Simulation summary

compound & space group & system & theory & remark & result \\
\hline
monoclinic CaO$_{6}$V$_{2}$ & C2/m, monoclinic & (010) surface, 5.5 Å thick film & PBE & - & surface energy σ 0.3 J/m² \\
InAl2P2As & P3m1 & - & PET-MAD-S 1.6 (machine-learned potential) & without LO-TO splitting & highest-frequency Γ mode without LO–TO splitting 434 cm⁻¹ \\
trigonal AsGa$_{6}$N$_{3}$P$_{2}$ & P31m, trigonal & zinc at the gallium position (next to 3 N), 16.7% Zn doping & LDA & doubtful & N(E) within ~0.4 eV of E$_{F}$ 0.118 states/eV per atom \\
tetragonal ordered Hf$_{0.5}$Zr$_{0.5}$O$_{2}$ & I4$_{1}$/a, tetragonal & neutral hafnium self-interstitial, vs. pure elements, 24 atoms/cell & PW91 & doubtful: it includes the strain energy of another functional's geometry & E$_{form}$ 3.6 eV \\
Ta2Nb2C3 & R3m & (11-20) surface, 7.8 Å film & r²SCAN & doubtful: it includes the strain energy of another functional's geometry & surface energy σ 3.5 J/m² \\
CsCl-type AlSc & - & titanium at the scandium position, site fraction 1/16 & PBEsol & - & ΔE$_{sub}$ 0.6 eV \\
H2CdO2 & P-3m1 & Tl substituting for Cd, 1 in 9 & PBE+D3(BJ) & - & a 3.584 angstrom; c-axis lattice parameter 4.589 angstrom; mean dopant-site bond length (CN = 6) 2.443 angstrom; lattice volume change on a per-atom basis 1.894 % \\
tetragonal ordered Ga$_{0.75}$Al$_{0.25}$P & P-4m2, tetragonal & antimony at the phosphorus position (next to 4 Ga), site fraction 1/16 & BLYP & doubtful: it includes the strain energy of another functional's geometry & ΔE$_{sub}$ 1.0 eV \\
HfCoNiSi2 & I-4m2 & (100) surface, 5.5 Å film & PBE+rVV10L & - & N(E) within ~0.2 eV of E$_{F}$ 0.974 states/eV per atom \\
monoclinic HfSe$_{2}$Te$_{2}$Zr & P2/m, monoclinic & 2D slab, 2-layer & rev-vdW-DF2 & - & mean nearest-neighbour (NN) spacing 2.745 angstrom; height difference Δz between the highest and lowest atoms 10.27 angstrom; average layer-to-layer distance 6.537 angstrom \\
orthorhombic GeSSeSn & Pmc2$_{1}$, orthorhombic & (110) surface, 14.6 Å thick film & HSE06@PBE & - & ionization energy 5.0 eV \\
orthorhombic Ag$_{3}$Al$_{6}$Nb$_{4}$Si$_{3}$ & Pmm2, orthorhombic & - & PET-OMat-S (machine-learned potential) & - & formation energy -0.2 eV/atom \\
rhombohedral AgCl$_{2}$Li & R-3m, rhombohedral & - & PBEsol & - & formation energy -1.1 eV/atom \\
orthorhombic Ge$_{2}$HfPt & Pmn2$_{1}$, orthorhombic & (100) surface, 7.7 Å thick film & r²SCAN & - & N(E) within ~0.2 eV of E$_{F}$ 0.585 states/eV per atom \\
rhombohedral AuP$_{2}$Tl & R3m, rhombohedral & (11-20) surface, 8.1 Å thick film & PBE+D3 & - & calculated band-gap energy 0.0 eV \\
Sb$_{2}$SnTe$_{4}$ & - & indium at the tin position in a sheet, site fraction 1/4 & LDA & doubtful & ΔE$_{sub}$ 0.3 eV \\
zinc-blende AlSb & - & (110) surface, 13.1 Å thick film & PW91 & doubtful: it includes the strain energy of another functional's geometry & surface energy σ 0.5 J/m² \\
trigonal CaF$_{6}$Sr$_{2}$ & P-3m1, trigonal & - & PET-MAD-S 1.6+D3(BJ) (machine-learned potential) & without LO-TO splitting & highest-frequency Γ mode without LO–TO splitting 378 cm⁻¹ \\
tetragonal AgSb$_{2}$Y & P4/nmm, tetragonal & (100) surface, 6.4 Å thick film & PBEsol & doubtful & N(E) within ~0.2 eV of E$_{F}$ 0.483 states/eV per atom \\
orthorhombic SiTi & Cmmm, orthorhombic & neutral vacant titanium site, silicon-rich, 32 atoms/cell & PBEsol & - & E$_{form}$ 0.4 eV \\
monoclinic Bi$_{2}$S$_{3}$Sb$_{2}$Te$_{3}$ & Cm, monoclinic & (010) surface, 4.1 Å thick film & HSE06 & - & ionization energy 5.5 eV \\
tetragonal NbP & I4$_{1}$md, tetragonal & neutral vacant phosphorus site, 36 atoms/cell & WC & doubtful & calculated highest occupied to lowest unoccupied eigenvalue gap 0.000 eV \\
orthorhombic As$_{3}$Ga$_{2}$In & Imm2, orthorhombic & (010) surface, 6.2 Å thick film & PBE & - & surface energy σ 0.6 J/m² \\
hexagonal Ag$_{3}$As$_{2}$Ca$_{3}$P & P-62m, hexagonal & - & LDA & - & formation energy -0.9 eV/atom \\